r²SCAN+rVV10 gives a surface Ga atom (bonded to 3 As, and to Cl of the adsorbate; 0.7 Å below the adsorbate-free surface's top heavy atom) beside intact adsorbed Cl2 on bare In0.5Ga0.5As(110) (coverage 0.69 per nm²) (remark: the alloy is an ordered stand-in; at best metastable, as a reacted form is lower) a smallest bonded Ga–As distance of 2.42 angstrom, a longest Ga–As bond length of 2.60 angstrom and a distance from surface Ga to the bonded Cl atom of the adsorbate of 2.36 angstrom.